Calculated properties

With r2SCAN, we obtain for the (1 0 0) facet of tetragonal ZrO2 (terminated by a half-occupied layer of ZrO2 over ZrO2, from the bulk band edges) an E_vac − E_VBM of 6.59 eV.
Calculations on the (2 0 -1) facet of monoclinic Bi2 O6 W1 (C2/m, No. 12) (terminated by 2 O over O) with r2SCAN yield a mean tensile surface stress (τ11 + τ22)/2 of -0.3 N/m.
Calculations on the (110) surface of La3Au3Sb4 (I-43d) (ending in half a plane of Sb over LaAu, from the bulk band edges) with r2SCAN+rVV10 yield an E_vac − E_VBM of 4.85 eV.
With r2SCAN with HSE06 band edges, we obtain for substitutional Mg on the La site in monoclinic La1 O6 Y3 (C2, No. 5) (site 2a at 0 0 0) a spectral width of the emission at T = 300 K (e⁻ capture, initial q = 0) of 0.62 eV.